With r²SCAN, we obtain for MoCuBa₂O₆ in C2/m, no. 12 a bulk modulus of 109 GPa.